| Crystal | Symmetry | Functional | Formation energy per atom [eV atom⁻¹] |
|---|---|---|---|
| orthorhombic ordered Hf0.5Zr0.5S | Pmma | RPA@r²SCAN | -1.69 |
| trigonal BaCu2Si2Y | P-3m1 | MS-B86bl | -0.44 |